First-principles data

chalcopyrite SnMgP2; a fit to the RPA's screening (on r2SCAN's bands); inverse screening length μ 1.16 Å⁻¹